First-principles data

| Crystal | Space group | Case | Method | Remark | Result |
|---|---|---|---|---|---|
| Sn6Pb6S8TeSe3 | Cm | - | HISS+SOC | doubtful: it includes the strain energy of another functional's geometry | mixing energy relative to Pb3Sn3S4Se2 and Pb3Sn3S4Te2 in the P3m1 structure 3.032 meV per atom |
| Cu4AgU | F-43m | tantalum incorporated on the uranium sublattice, substitution level 1/4 | PBEsol | not the ground state; doubtful | substitution energy -0.29 eV |